the aqueous cleavage of the Si-Ge bond of Si(GeH3)(OH)2-GeH3 (a cluster model of SiGe) by HF, 3 further explicit waters, etchant at 1 mol/L, associative path
functional: ωB97M-V/C-PCM//B3LYP-D4
remark: this method missed its lab check; the vibrations don't confirm a saddle
G(TS2) − G(separated reactants) for the Si–Ge bond-breaking step at 25 °C: 56.9 kJ/mol

NiSi [Pnma], Ni-Si divacancy
functional: RPBE
remark: the same calculation in r2SCAN missed its lab check on diffusion in compounds
effective defect formation energy in the stoichiometric compound at 300 °C: 2.18 eV

interstitial Mo in amorphous HfSiO$_{4}$, charge +2, mean over cells' lowest sites
functional: r²SCAN
remark: a learned potential made the glass
Q$_{B}$(Mo): 1.47 e
net spin moment: 4 Bohr magnetons

non-crystalline InGaZnO$_{4}$, O atom (bonded to 1 In and 2 Zn; 2.83 Å from the defect) at an O vacancy holding one H (charge -1; as H on metal; the missing O was bonded to 3 In and 1 Ga; nearest metals Ga at 2.0 Å, Ga at 2.2 Å, In at 2.3 Å, In at 2.3 Å and In at 2.9 Å)
functional: r²SCAN
remark: such values missed their lab check; a learned potential made the glass; metals trap two of the electrons, and in HSE06 such forms are almost never as stable as charge +1; includes a lasting rearrangement of the glass; the sign means little, as η is near 1
NQCC C_Q for ¹⁷O: -3.93 MHz
EFG asymmetry parameter η: 0.96